Calculated properties

r2SCAN meta-GGA predicts that FeZn$_{5}$Mg$_{2}$Se$_{4}$Te$_{4}$ (Cm) (close pair) has a closest separation of the Fe atom pair of 3.995 Å.